First-principles data

Ti₂CaSrO₆ in I4̄2m, tetragonal by MACE-MPA-0 (machine-learned potential) -> volume per atom 11.9 Å³/atom
Y3Ag2Si4 in C2/m by r2SCAN meta-GGA -> volume per atom 20.2 Å³/atom